{"formula": "tetragonal YNbO4", "case": "at 8 GPa", "xc": "r2SCAN meta-GGA", "lattice constant a [Å]": 5.126, "c-axis lattice parameter [Å]": 10.72, "density ρ [g/cm³]": 5.796, "average nearest-neighbor distance [Å]": 1.940, "minimum distance from Nb to its nearest neighbors [Å]": 1.869, "longest Nb bond length in the first coordination shell [Å]": 1.869, "experiment": "YNbO4 (fergusonite, tetragonal, I41/a) at ambient pressure: density = 5.7 g/cm³ (natural mineral); YNbO4 (fergusonite-(Y), scheelite type, I41/a) at ambient pressure: a = 5.16, c = 10.89 Å"}
{"formula": "Ca4Sn3O10", "sg": "I4/mmm, #139", "xc": "HSE06 hybrid DFT", "atomic volume [Å3/atom]": 13}
{"formula": "W3NbS6Te2", "sg": "Imm2, #44", "xc": "r2SCAN meta-GGA", "remark": "doubtful: it includes the strain energy of another functional's geometry", "ΔE_f [eV atom⁻¹]": -0.8}
{"formula": "K2TeBrCl5", "sg": "I4mm", "xc": "GW (G0W0 from r2SCAN)", "theoretical smallest direct gap [eV]": 4.327}
{"formula": "MgV2O2F8", "sg": "C2/m, #12", "xc": "rev-vdW-DF2", "atomic volume [Å3/atom]": 14}
{"formula": "ZrAl2", "sg": "I41/amd, #141", "xc": "PET-OMat-S (machine-learned potential)", "bulk modulus [GPa]": 101}
{"formula": "ordered Ba0.5Sr0.5Co2P4", "sg": "P4/mmm, #123", "xc": "LAK", "density of electronic states g(E) within roughly 0.4 eV on either side of the Fermi level [states/eV per atom]": 0.531}
{"formula": "Co4AgRu5", "sg": "P4/mmm, #123", "case": "uniaxial [100] strain of +2%", "xc": "HSE06 hybrid DFT", "theoretical VBM–CBM gap [eV]": 0.0}
{"formula": "p-chloranil (C6Cl4O2)", "case": "+4.5% biaxial strain parallel to (001)", "xc": "rev-vdW-DF2", "theoretical smallest direct gap [eV]": 1.562}
{"formula": "MgCd2SnS4", "sg": "Imm2", "xc": "HSE06 hybrid DFT", "theoretical smallest direct gap [eV]": 0.691, "median energy of optical excitations [eV]": 4.877}
{"formula": "MnFe3PdNi5", "sg": "Pmm2, #25", "xc": "DFT (PBEsol)", "density of electronic states g(E) within roughly 0.2 eV on either side of the Fermi level [states/eV per atom]": 1.007, "electron spin polarization in an energy window around E_F [%]": -12.05, "G_VRH [GPa]": 75.70, "modulus of elasticity (Hill average) [GPa]": 187.3, "maximum site-projected spin moment [Bohr magnetons]": 2.755, "Poisson's ratio (Hill)": 0.237}
{"formula": "Hf2TiO5", "sg": "Cmc21, #36", "xc": "r2SCAN meta-GGA", "atomic volume [Å3/atom]": 14}
{"formula": "Mg2NiO4", "sg": "Cmmm", "xc": "PBEsol+DMFT", "maximum PM-phase persistent d-shell moment [Bohr magnetons]": 0.000, "max. instantaneous d moment [Bohr magnetons]": 1.175}
{"formula": "Pd6SbTe2", "sg": "I4mm", "case": "+0.5% biaxial strain in the (001) plane", "xc": "PBEsol+DMFT", "maximum PM-phase persistent d-shell moment [Bohr magnetons]": 0.026, "max. instantaneous d moment [Bohr magnetons]": 0.721, "quasiparticle mass enhancement": 1.039}
{"formula": "In2Sc3GaN6", "sg": "Pm, #6", "xc": "WC", "ΔE_f [eV atom⁻¹]": -1.2}
{"formula": "RbCl2", "sg": "I4/mmm, #139", "case": "+1.5% biaxial strain parallel to (110)", "xc": "HSE06 hybrid DFT", "CBM effective mass [m_0]": 1.46}
{"formula": "ordered TaW0.8Mo0.2", "sg": "P4/mmm, #123", "xc": "EAM (force field)", "remark": "without LO-TO splitting", "maximum zone-center phonon frequency (no LO-TO splitting) [cm^-1]": 204}
{"formula": "W3MoS6Se2", "sg": "P3m1", "xc": "HSEsol", "theoretical VBM–CBM gap [eV]": 0.8}
{"formula": "BaSbAs2", "sg": "C2/m, #12", "case": "at 2 GPa", "xc": "HSE06 hybrid DFT", "density of electronic states g(E) within roughly 0.2 eV on either side of the Fermi level [states/eV per atom]": 0.028}
{"formula": "V2C", "sg": "P-3m1", "xc": "AM05", "theoretical VBM–CBM gap [eV]": 0.0, "experiment": "VC0.5 (alloy, orthorhombic, Pbcn): band gap = 0 eV (a metal, no gap)"}
{"formula": "C6H4ClNO", "sg": "P21, #4", "xc": "rev-vdW-DF2", "remark": "doubtful", "CBM effective mass [m_0]": 3.72}
{"formula": "SbGaBr6", "sg": "R-3, #148", "xc": "HSE06 hybrid DFT", "remark": "doubtful: it includes the strain energy of another functional's geometry", "ΔE_f [eV atom⁻¹]": -0.7}
{"formula": "Cs2AgBiBr6", "sg": "Fm-3m", "case": "at 1.5 GPa", "xc": "DFT (PBEsol)", "static relative permittivity": 13}
{"formula": "CH4N2Se", "sg": "Pmc21, #26", "case": "under +5.4% shear between [100] and [001]", "xc": "HISS", "theoretical VBM–CBM gap [eV]": 4.5}
{"formula": "CoCr2Se4", "sg": "C2/m, #12", "case": "-1.5% biaxial strain parallel to (001)", "xc": "HSE06 hybrid DFT", "total magnetic moment per atom [μB per atom]": 1.0}
{"formula": "PdAuIn2", "sg": "P-3m1", "xc": "r2SCAN meta-GGA", "single-crystal elastic constant C13 [GPa]": 75.26, "single-crystal elastic constant C33 [GPa]": 180.2, "single-crystal elastic constant C44 [GPa]": 33.70, "Poisson's ratio (Hill)": 0.426}
{"formula": "YScSe", "sg": "P4/nmm", "case": "-0.8% biaxial strain in the (001) plane", "xc": "r2SCAN meta-GGA", "theoretical VBM–CBM gap [eV]": 0.0}
{"formula": "LaMnTiGe2", "sg": "I-4m2", "xc": "DFT (PBEsol)", "density of electronic states g(E) within roughly 0.2 eV on either side of the Fermi level [states/eV per atom]": 0.621, "electron spin polarization in an energy window around E_F [%]": -40.59, "maximum site-projected spin moment [Bohr magnetons]": 2.361, "MCA energy (positive for easy-axis anisotropy) [meV/atom]": 0.037, "magneto-crystalline anisotropy energy (MAE) per volume (positive values favour an easy axis) [MJ/m³]": 0.320, "M_orb for the most magnetic atomic species [Bohr magnetons]": 0.024}
{"formula": "V2OF5", "sg": "C2, #5", "xc": "BEEF-vdW", "total magnetic moment per atom [μB per atom]": 0.4}
{"formula": "PdAu6In", "sg": "I4/mmm, #139", "xc": "r2SCAN+D3(BJ)-ATM", "density of electronic states g(E) within roughly 0.2 eV on either side of the Fermi level [states/eV per atom]": 0.282}
{"formula": "Hf2Fe6B", "sg": "Fm-3m", "xc": "vdW-DF2", "density of electronic states g(E) within roughly 0.2 eV on either side of the Fermi level [states/eV per atom]": 1.642, "electron spin polarization in an energy window around E_F [%]": -47.65, "maximum site-projected spin moment [Bohr magnetons]": 0.903}
{"formula": "NaCuBi2O2Se2", "sg": "P-4m2, #115", "xc": "TASK", "remark": "doubtful", "hole effective mass m_h* harmonically averaged over directions [m_0]": 1.026}